DFT results

Compound  Case  Theory  Remark  Mean size of the quadrupole coupling C_Q of ⁷¹Ga (over all) [MHz]  Mean size of the quadrupole coupling C_Q of ⁷¹Ga (over the 31 bonded to 4 O) [MHz]  Mean size of the quadrupole coupling C_Q of ⁷¹Ga (over the 4 bonded to 5 O) [MHz]
gallium zinc oxide (amorphous, 1 Ga per 1 Zn)  36 Ga atoms, defect-free, quenched sample 7  LAK on r²SCAN geometries  such values missed their lab check; a learned potential made the glass  16.6  16.5  17.7